Simulation summary

According to PBEsol on HSE06 geometries, a Ni_Sn center in cassiterite (SnO2) (charge +1, spin 1/2, about C2v symmetry, nucleus: Sn with 6 O at 2.05 to 2.09 Å, 3.63 Å from the atom with the most spin, mean of 2 alike) (remark: the isotropic part lacks core polarization) has an isotropic ¹¹⁹Sn hyperfine coupling a of 32.7 MHz and an axial ¹¹⁹Sn hyperfine coupling b (A∥ = a + 2b) of -0.24 MHz.